Simulation summary

1. Na/Al co-substituted wurtzite ZnO with cation-site fractions of 16.7% Na and 16.7% Al, fully relaxed Zn32Na8Al8O48 supercell, one special quasi-random structure: DFT-LDA (remark: not checked against measurements) unit-cell edge length a 3.220 Å, unit-cell parameter c 5.132 Å